DFT results

- interface of Hg0.125Zn0.8125Mg0.0625Te with AlSb, strained to GaSb (110): HSE06 + SOC (remark: this method failed a lab check: barrier for electrons) ΔEc (AlSb relative to Hg0.125Zn0.8125Mg0.0625Te) 0.146 eV
- hexagonal GaN(11-20)/monoclinic NdNbO4(010) interface: r2SCAN+rVV10 work of separation 1.91 J/m2, minimum atom–atom distance between film and substrate 1.91 Å, interface dipole potential 0.280 eV
- cubic YZn(100) on top of orthorhombic Sb2S3(100): r2SCAN+rVV10 with HSE06 band edges (remark: this method failed a lab check: a barrier's change between two metals on one substrate) electron injection barrier 0.527 eV, hole injection barrier 1.26 eV
- BaAs2P [C2/m]: HSE06 calculated electronic band gap 0.95 eV
- interface of Si1−xGex (x = 0.5) with Si1−xGex (x = 0.8125), strained to Si0.5Ge0.5 (001): HSE06 + SOC ΔEc (Si0.1875Ge0.8125 relative to Si0.5Ge0.5) 0.173 eV, ΔEv (Si0.5Ge0.5 relative to Si0.1875Ge0.8125) -0.328 eV, calculated Eg(Si0.5Ge0.5) 0.968 eV, calculated Eg(Si0.1875Ge0.8125) 0.812 eV
- cubic Ag(100)/orthorhombic Ba2PdF6(100) interface: r2SCAN+rVV10 minimum atom–atom distance between film and substrate 2.41 Å, interface dipole potential -0.428 eV
- Fm-3m NbN(100) on P4/nmm PrOI(001): r2SCAN+rVV10 (remark: this method failed a lab check: work of separation) work of separation 0.356 J/m2
- R-3m Y2C(0001) on P63/mmc InSe(0001): r2SCAN+rVV10 with HSE06 band edges (remark: this method failed a lab check: a barrier's change between two metals on one substrate) electron injection barrier 0.463 eV, hole injection barrier 0.659 eV